First-principles data

| Formula | Symmetry | Functional | Remark | Result |
|---|---|---|---|---|
| YAsSe | P4/nmm | r²SCAN | - | Se 4p-band center vs. E_F (occupied states) -2.45 eV |
| orthorhombic Mn₅Co₆Ga | Cmmm | r²SCAN | metallic, and in good metals electrons carry most of the heat | B/G 1.67; speed of sound (longitudinal) 6.55 km/s; transverse wave speed c_T 3.78 km/s; v_m 4.20 km/s; Debye temperature θ_D 555 K; theoretical minimum κ_L 1.5 W/m·K |
| rhombohedral Cs₂PbV₂O₇ | R-3m | r²SCAN | - | average QTAIM atomic volume of Cs 36.4 Å3; average QTAIM atomic volume of Pb 21.8 Å3; average QTAIM atomic volume of V 7.6 Å3; average QTAIM atomic volume of O 18.7 Å3 |
| TlPdTe | C2/m | r2SCAN+rVV10 | - | 450 nm reflectance 52 %; 550 nm reflectance 52 %; 633 nm reflectance 50 %; 650 nm reflectance 50 % |
| Hg2ZnF8 | P-1 | r2SCAN+rVV10 | - | CBM effective mass 2.40 m₀ |
| orthorhombic Fr₂CuCrSe₄ | Fddd | r2SCAN+rVV10 | - | heat of formation -0.86 eV/atom |
| orthorhombic Ba₂Sc₂O₅ | Pnma | r²SCAN | - | average net Bader charge per Ba atom 1.53 e; average net Bader charge per Sc atom 2.02 e; average net Bader charge per O atom -1.42 e |
| AgZnIn4 | P4/mmm | r²SCAN | - | shear modulus 18.2 GPa; modulus of elasticity in tension 49.1 GPa; Poisson ratio 0.35; calculated density 7.40 g/cm³; bulk modulus (K) 53.0 GPa; universal elastic anisotropy (A_U) 0.13 |
| La2Ag4InAl3 | P-4m2 | r²SCAN | - | number of 5d electrons per lanthanum atom in filled states 2.1; La 5d-band center vs. E_F (occupied states) -1.89 eV; number of 4f electrons per lanthanum atom in filled states 0.1; La 4f-band center vs. E_F (occupied states) -1.53 eV; number of 4d electrons per silver atom in filled states 9.7; Ag 4d-band center vs. E_F (occupied states) -5.34 eV |
| BaPr2ZnO5 | I4/mcm | r²SCAN | 4f levels left out | hydrostatic pressure coefficient of the energy gap -7.7 meV/GPa; computed hydrostatic deformation potential of the gap (dE_g/dlnV) 0.96 eV; computed slope of the minimum direct gap vs. ln(V/V_0) -0.05 eV; bulk modulus (K) 125 GPa |
| tetragonal K₂TeI₂Cl₄ | I4/m | r2SCAN+rVV10 shifted to the HSE06 gap | - | ordinary-ray index of refraction at a wavelength of 589 nm 2.14; c-axis refractive index at 589 nm 2.91 |
| CsH2BrF8 | C2/m | r²SCAN | - | m_e*[100] 9.0 m₀; electron effective mass along [010] 15 m₀ |
| orthorhombic Mg₂Ag₃Zn₃ | Pmmm | r²SCAN | - | electric field gradient V_zz at Mg -0.16 ×10²¹ V/m²; Mg quadrupolar asymmetry parameter η_Q 0.96; abs(C_Q) for Mg 0.792 MHz; highest Mg NQR frequency 0.211 MHz |
| tetragonal MgAu₄ | I4/m | r²SCAN | - | average QTAIM atomic volume of Mg 5.6 Å3; average QTAIM atomic volume of Au 20.3 Å3 |
| hexagonal Mn₃Cu₄Ge₂ | P-62m | r²SCAN | - | L* value 79; CIELAB red-green coordinate a* 0.00; b* 4; C*_ab 4 |
| monoclinic CsSF₅ | P2₁/m | r²SCAN | - | volume per atom 18.7 Å3/atom |